First-principles data

Within PET-OMat-S (machine-learned potential), As1 Ba2 Ga1 Pt6 in R-3m (remark: without LO-TO splitting) is found to have a highest phonon wavenumber at q = 0 (without LO–TO splitting) of 265 cm^-1.
A two-dimensional structure of As2 C1 V2 in R-3m (2 layers thick) was studied in rVV10, where its work function φ equals 5.09 eV.
Vac_Y⁰ (site 1 of 3) in Sb6 Y5 Zr1 in C2/m (supercell size: 36 atoms, reference: pure elements) was studied in PET-OMat-S (machine-learned potential), where its E_f equals 3.23 eV.
The (11-20) surface of TiNb3CN3 in R3m (6.2 Å film) was studied in HSE03 (remark: doubtful: it includes the strain energy of another functional's geometry), where its specific surface energy equals 2.66 J m-2.
Within PBEsol, Vac_O⁰ (3-fold site) in Ag1 Bi2 O6 Pt1 in R3 (30 atoms/cell) is found to have a maximum displacement of a host atom from its unrelaxed position of 0.773 angstrom.
Al1 Ca1 Ga1 Zn2(100) surface in Imm2 (d_slab = 10.2 Å) was studied in HSE06, where its work function φ equals 3.95 eV.
ordered CdS0.5Se0.5(11-20) surface in P3m1 (d_slab = 4.2 Å) was studied in PBEsol, where its EA equals 3.77 eV.
Mo1 Pt2(001) surface in Immm (d_slab = 4.1 Å) was studied in r²SCAN, where its electronic DOS in a window of about ±0.2 eV centered on the Fermi energy equals 1.722 states/eV per atom.
The (11-20) surface of RbAuTe in P63/mmc (9.4 Å film) was studied in PBEsol, where its computed direct band gap equals 1.520 eV.
Within SevenNet-0 (machine-learned potential), In7 Sn5 in Pmm2 (remark: doubtful: it relaxed to a cell whose proportions differ from the given one's by over 8%) is found to have a ΔHf of 0.00 eV/atom.
Sr2CaO3 in P-3m1 was studied in DSH, where its computed widest gap in the density of states around EF equals 6.534 eV and its computed HOMO-LUMO gap equals 6.534 eV.
Co4 Ni1 Pt1 in P6/mmm was studied in PET-OMat-S (machine-learned potential) (remark: without LO-TO splitting), where its highest phonon wavenumber at q = 0 (without LO–TO splitting) equals 277 cm^-1.
Within r²SCAN, Vac_La⁰ in Ga1 Ge4 La2 Zn3 in P-4m2 (supercell size: 30 atoms, reference: pure elements) (remark: doubtful) is found to have an E_f of 2.91 eV.
Within DD-r2SCANH, Pb_Bi in Bi1 I6 K2 Rb1 in R3 (1 in every 4 substituted) is found to have a computed widest gap in the density of states around EF of 3.081 eV, a cell spin magnetic moment of 1 μ_B and a largest atomic spin magnetic moment of 0.122 μ_B.
Cu substituting for Pd in pyrite-type PdN2 in Pa-3 (1 in 16) was studied in optB86b-vdW (remark: doubtful: it includes the strain energy of another functional's geometry), where its ΔE_sub equals 0.27 eV.
Within HSE06, a neutral Au-on-Ru antisite in RuAuZn2 in P4/mmm (32-atom cell) is found to have an electronic DOS in a window of about ±0.4 eV centered on the Fermi energy of 0.221 states/eV per atom.